Compound  Symmetry  Functional  Result
Hf3Ti2Sn  Cmmm, #65  r²SCAN  sizes of spin moments (with spin-orbit coupling, Ti) 0.85 μB
CsRb2NpF6  C2/m, #12  r²SCAN  sizes of spin moments (with spin-orbit coupling, Np) 3.31 μB; net spin moment (with spin-orbit coupling) 3.88 μB per formula unit
BaFePuO6  P-31c, #163  r²SCAN+U  sizes of spin moments (with spin-orbit coupling, Fe) 3.96 μB; sizes of spin moments (with spin-orbit coupling, Pu) 1.10 μB; net spin moment (with spin-orbit coupling) 5.95 μB per formula unit
Hf3FeZn2  Cmmm  r²SCAN  sizes of spin moments (with spin-orbit coupling, Hf) 0.24 μB; sizes of spin moments (with spin-orbit coupling, Fe) 1.71 μB; net spin moment (with spin-orbit coupling) 0.25 μB per formula unit
CrPd12Bi3  P4/mmm, #123  r²SCAN  sizes of spin moments (with spin-orbit coupling, Cr) 3.55 μB
Cs2VTeSe2  C2/m, #12  r²SCAN+rVV10  sizes of spin moments (with spin-orbit coupling, V) 0.50 μB
Y2MnIr3Ge4  P-4m2, #115  r²SCAN  sizes of spin moments (with spin-orbit coupling, Mn) 3.59 μB
MnSb4O12  P1  r²SCAN+U  sizes of spin moments (with spin-orbit coupling, Mn) 2.55 μB
Na2U2O5F2  I4/mmm, #139  r²SCAN+U  sizes of spin moments (with spin-orbit coupling, U) 0.83 μB
Ti6MnBi2  P-62m, #189  r²SCAN  sizes of spin moments (with spin-orbit coupling, Mn) 2.41 μB
TlVPS5  C2/m, #12  r²SCAN  sizes of spin moments (with spin-orbit coupling, V) 1.05 μB; net spin moment (with spin-orbit coupling) 1.00 μB per formula unit
U2Co2Sn  P4/mbm  r²SCAN  sizes of spin moments (with spin-orbit coupling, U) 1.61 μB; sizes of spin moments (with spin-orbit coupling, Co) 0.85 μB; net spin moment (with spin-orbit coupling) 2.55 μB per formula unit